{"formula": "trigonal RbAgIn2O4", "sg": "P-3m1, No. 164", "xc": "an optimally tuned hybrid (PBE-based)", "tuned share of exact exchange at short range [%]": 22.5, "spread of the Wannier function that it's tuned on [Å²]": 1.53}
{"formula": "CaIn2Se4", "sg": "R-3m", "xc": "an optimally tuned hybrid (PBE-based)", "tuned share of exact exchange at short range [%]": 38.4, "spread of the Wannier function that it's tuned on [Å²]": 2.32}